[r²SCAN] gallium nitride (GaN) (P63mc, no. 186), pure edge threading dislocation with b = 1/3⟨11-20⟩, Burgers vector 1/3⟨11-20⟩, line along [0001], glide plane (1-100), core structure: 8 ring, dipole array with cores 18 Å apart (remark: not checked against measurements): d_min(Ga-N) at the core = 1.82 Å, d_max(Ga–N) at the core = 2.22 Å